Computed values

Compound	Space group	Case	Functional	γ_surf [J/m2]
RhTaGe (001)	Pnma	outermost layer Rh, subsurface Ge	r2SCAN	2.4
Pt3Y5 (0001)	P6_3/mcm	outermost layer a half layer of Y, subsurface Y3Pt3	r2SCAN	1.0
Sr6Y2Al4O15	C2	(001) surface, ending in half a plane of Sr over O	r2SCAN	1.3
PbAgHo (10-10)	P6_3mc	outermost layer AgPb, subsurface 2 Ho	r2SCAN	1.2
Au2TbSi2 (101)	I4/mmm	outermost layer a half layer of Tb, subsurface Au	r2SCAN	1.1
bismuth pentafluoride (110)	I4/m	outermost layer F, subsurface F and BiF	r²SCAN+rVV10	0.1
ZnCoP2O7	P21/c	(010) surface, ending in Zn over Co	r²SCAN+U	1.0
cesium tetradecahydrononaborate (010)	P-1	outermost layer H, subsurface BH2	r2SCAN	0.1
Pd4Hf3P3 (101)	Pnma	outermost layer Pd (out of PdP), subsurface Hf, Pd, P (out of PdP) and PdP	r2SCAN	1.7
NaKGeO3 (100)	Pna2_1	outermost layer Na (out of KNaGeO), subsurface O, KGeO (out of KNaGeO), O, O and KNaGeO	r2SCAN	0.7
ZnRh3Mg2 (110)	Cmmm	outermost layer a half layer of Rh, subsurface Mg, Rh and Zn	r2SCAN	1.9
MnSr2Ge2O7 (100)	P-42_1m	outermost layer O, subsurface Sr	r²SCAN+U	1.1